Formula & Symmetry & Theory & Largest on-site spin moment (sphere-integrated) [Bohr magnetons] \\
\hline
NaBa3IrO6 & R-3c & r²SCAN & 0.82 \\